First-principles data

[r2SCAN meta-GGA] quartz-type GeO2, F substituting for O complexed with Y substituting for Ge, charge -2, atom: Y with 4 O at 2.11 to 3.01 Å and 1 F at 2.23 Å, part of the defect: ground-state Bader charge of Y = 2.21 e
[r2SCAN meta-GGA] hexagonal NbN (P-6m2), Y diffusion via vacancies, substitutional on the Nb site, paired with V_Nb: Bader charge on Y at the saddle point = 1.74 e, local magnetic moment on Y in the transition state = 0 Bohr magnetons, defect relaxation volume in the saddle-point configuration = 3.4 Å³, minimum Y-N distance at the transition state = 2.27 Å, minimum Y-Nb distance at the transition state = 2.90 Å
[r2SCAN meta-GGA] bixbyite Y2O3, Ge substituting for Y complexed with the O self-interstitial, charge +1, on the Y site with 6 O at 2.25 to 2.33 Å, atom: Y with 7 O at 2.18 to 2.69 Å, 2.7 Å from the defect: ground-state Bader charge of Y = 2.22 e, shift in the QTAIM atomic charge of Y from its value in the defect-free crystal = 0.02 e
[r2SCAN meta-GGA] hexagonal Ru (P63/mmc), Y diffusion via vacancies, substitutional on the Ru site, paired with V_Ru: net atomic charge of Y from Bader analysis, lowest-energy state = 1.51 e, magnetic moment of the yttrium atom in the minimum-energy configuration = 0 Bohr magnetons, relaxation volume in the lowest-energy state = 5.1 Å³, shortest Y-Ru distance in the lowest-energy state = 2.61 Å
[r2SCAN meta-GGA] interstitial Y in amorphous Ta40W35Si25, initially placed in the largest voids and relaxed, averaged over sites (remark: a learned potential made the glass): Y Bader charge in the transition state for the lowest-barrier migration hop = 1.28 e, Bader volume of Y at the saddle point of the lowest-barrier hop = 14.0 Å³, magnetic moment of Y at the easiest hop's saddle = 0 Bohr magnetons, closest-atom distance from Y at the transition state of the lowest-barrier diffusion hop = 2.62 Å
[r2SCAN meta-GGA] ordered Hf0.5Zr0.5O2 (Pc), F substituting for O complexed with Y substituting for Hf, polar orthorhombic phase, Hf and Zr in alternate (001) planes, charge -2, on the O site with 2 Zr at 2.04 to 2.16 Å and 1 Hf at 2.13 Å, atom: Y with 7 O at 2.15 to 2.56 Å and 1 F at 2.35 Å, part of the defect: ground-state Bader charge of Y = 2.25 e
[r2SCAN meta-GGA] interstitial Y atom in amorphous SiOC with 9% C and no H, q = +1 e, averaged over the simulation cells (remark: the glass is a bond-switching model; charge or spin leaves the guest in some cells; an electronic state is unsure): Bader charge of Y at the migration saddle point = 2.03 e, total magnetic moment at the transition state of migration = 0.0 Bohr magnetons, nearest-neighbor distance of Y at the transition state of migration = 2.08 Å, transition-state strain energy of the glass matrix for migration = 6.74 eV
[r2SCAN meta-GGA] an extra Y atom in amorphous Ru37Ta37N26, relaxed from the largest voids, mean over sites (remark: a learned potential made the glass): QTAIM charge of Y at the equilibrium position = 1.81 e, Y Bader volume at the local minimum = 12.9 Å³, magnetic moment of Y at rest (not at a saddle point) = 0 Bohr magnetons, equilibrium distance between Y and the closest atom = 2.26 Å